With B2GP-PLYP-D3(BJ)//ωB97X-D3(BJ), we obtain for the gas-phase dissociative electron attachment e⁻ + SiMe2Br2 → SiMeBr2⁻ + CH3 (remark: not checked against measurements) a thermochemical threshold Eth(0 K) of 1.48 eV.

Calculations on Cl atom elimination from InCl3(OH2) upon gas-phase electron capture to leave the InCl2(OH2)⁻ anion with r2SCAN-D4//ωB97X-D3(BJ) (remark: not checked against measurements) yield a thermochemical threshold Eth(0 K) of 0.70 eV.

With ωB97M-V//ωB97X-D3(BJ), we obtain for the gas-phase dissociation IrO4⁺ → IrO3 + O⁺ (remark: not checked against measurements; unsure, as CCSD(T) disagrees; the double hybrid and the other functionals disagree) a D(0 K) of 5.40 eV.

Calculations on a 3-atom Mo cluster on Al(111) (lowest form found, unreacted with the surface) with DFT (PBEsol) (remark: the same calculation in r2SCAN+rVV10 missed its lab check; rests on an intact structure that is metastable against reacting with the surface) yield a binding energy per atom relative to isolated adatoms (positive = bound) of 1.40 eV, a reaction energy for cluster(N) → cluster(N−1) + isolated adatom, all adsorbed of 2.13 eV, a formation energy per atom with respect to bulk metal of 2.07 eV and an average energy per atom needed to remove all atoms of the cluster from the surface to vacuum as free atoms of 5.05 eV.

With DD-PBE0 on r2SCAN+rVV10 geometries, we obtain for a (110) superlattice of rutile TiO2 and SnO2 (2 and 1 cation planes in turn, stress-free, space group P2/m) (remark: not checked against measurements; the rutile cell can't hold a distortion that may lower it) a calculated band gap Eg of 3.6 eV.

With PBEsol on HSE06 geometries, we obtain for O on C's site next to a vacancy of C in 3C-SiC (F-43m) (3C polytype, charge +1, spin 1/2, about Cs symmetry, nucleus: C with 4 Si at 1.86 to 1.91 Å, 1.88 Å from the atom with the most spin, mean of 2 alike) a carbon-13 contact hyperfine coupling of 15.9 MHz, an anisotropic ¹³C HFC A_aniso (A∥ = A_iso + 2A_aniso) of 1.87 MHz and a Voronoi atomic spin population ρ of 0.020 electrons.

Calculations on the fragmentation of gaseous SnCl2(OH)2⁺ to SnCl(OH)2⁺ and a neutral Cl atom with ωB97M-V//ωB97X-D3(BJ) (remark: not checked against measurements) yield a D(0 K) of 1.06 eV.

Calculations on Mo_Co in CoAl(110) (Al/Co-terminated, site depth 4.1 Å) with rev-vdW-DF2 (remark: this method missed its lab check on pure metals) yield a substitution energy ΔE_sub (Mo source: solid Mo, Co sink: bulk ferromagnetic Co) of 2.40 eV.

With LAK on r2SCAN geometries, we obtain for a Ga atom (bonded to 4 O; 3.18 Å from the defect) at interstitial H (charge -1; as H on metal; nearest metals Ga at 1.6 Å, In at 2.5 Å, Ga at 3.0 Å, Ga at 3.2 Å and Ga at 3.5 Å) in amorphous InGaO_x (In/Ga = 1/5) (remark: such values missed their lab check; a learned potential made the glass; usually not the lowest form at this charge) a ⁷¹Ga quadrupolar coupling constant C_Q of 11.9 MHz.

Calculations on a C atom (in C4H4S; bonded to H and C, and to Al and 2 Ru of the surface) of reacted thiophene (rearranged) on clean RuAl(110) slab (at a coverage of 1.00/nm²) with r2SCAN+rVV10 (remark: other products may be lower) yield a carbon–hydrogen bond length of 1.10 angstrom, a C-C bond distance of 1.59 angstrom, a C–Al bond length to the surface of 2.01 angstrom, a closest C–Ru contact distance to the surface of 2.12 angstrom, a longest C–Ru bond length to the surface of 2.20 angstrom and a Δz above the uppermost heavy atom of the adsorbate-free surface of 1.4 angstrom.

With LAK on r2SCAN geometries, we obtain for an O atom (bonded to 1 In, 1 Ga and 2 Zn; 3.99 Å from the defect) at interstitial H (charge -1; as a hydroxyl; nearest metals Zn at 2.7 Å, In at 2.8 Å, Ga at 2.8 Å, In at 3.0 Å and Zn at 3.1 Å) in amorphous InGaZnO4 of low density (5.24 g/cm³) (remark: such values missed their lab check; a learned potential made the glass; metals trap two of the electrons, and in HSE06 such forms are almost never as stable as charge +1; includes a lasting rearrangement of the glass) a C_Q(¹⁷O) of 1.23 MHz.

With PBEsol + Boltzmann transport with a constant mean free path, we obtain for CaIn (No. 139) (after r2SCAN structural relaxation) (remark: the same calculation in r2SCAN missed its lab check; a component's sign depends on the scattering that is assumed; so anisotropic that a polycrystal's value can lie far from the mean) an ordinary Hall effect (OHE) coefficient in a weak a-axis magnetic field at 295 K (negative for electrons) of 2.88 ×10⁻¹⁰ m³/C, a low-field ordinary Hall coefficient RH at 295 K for B ∥ c of 1.74 ×10⁻¹⁰ m³/C and an ordinary RH at 295 K (low-field limit, directional average, negative if electron-like) of 2.50 ×10⁻¹⁰ m³/C.

With HSE06 + transition-state theory with a kT/h prefactor, we obtain for non-defect O atom near the interface of a-InGaZnO4 with an a-SiO2 overlayer (3.2 Å into the amorphous SiO2 from interface 1, total charge +1, reaction: O-H → H on another O, sought towards the channel's middle) (remark: one path at one site in one model; may include a change elsewhere in the stack; not checked against measurements) a log10 of the zero-point-energy-corrected forward reaction frequency in Hz (s⁻¹) at 125 °C of 4.6, a log10 of the zero-point-energy-corrected forward reaction frequency in Hz (s⁻¹) at 400 °C of 8.2, a log10 kr (s⁻¹, ZPE-corrected, T = 125 °C) of -10.1 and a log10 kr (s⁻¹, ZPE-corrected, T = 400 °C) of -0.5.

With transition-state theory on optB88-vdW//r2SCAN+rVV10, we obtain for TiBr4 adsorbed on bare Ru(0001) (1.01 nm² cell) (remark: not checked against measurements; the adsorbed molecule has a nearly broken bond) an activation energy for molecular desorption from the Arrhenius equation at 250 °C of 3.54 eV, a lg(k_des/s⁻¹), molecular desorption, T = 150 °C of -24.9, a lg(k_des/s⁻¹), molecular desorption, T = 250 °C of -16.9, a lg(k_des/s⁻¹), molecular desorption, T = 350 °C of -11.4 and a lg(k_des/s⁻¹), molecular desorption, T = 450 °C of -7.5.

With RPBE//rev-vdW-DF2, we obtain for the reaction CH3CCH2* → CH2CCH2* + H* on Al/Ir-terminated IrAl(110) (remark: not checked against measurements) an energy of reaction with all species adsorbed separately of 0.17 eV.

Calculations on Al on Si's site next to interstitial Fe in diamond cubic Si (Fd-3m) (in its lowest form at each charge) with r2SCAN meta-GGA yield an Ω_rel at q = 0 of 7.5 Å^3, a slope of the defect formation energy versus biaxial strain in the (001) plane (tensile positive) for charge state 0 of -57 meV/%, a rate of change of the formation energy with uniaxial-stress tensile strain along [110], q = 0, lowest value over orientations of -39 meV/% and a rate of change of the formation energy with uniaxial-stress tensile strain along [110], q = 0, highest value over orientations of -15 meV/%.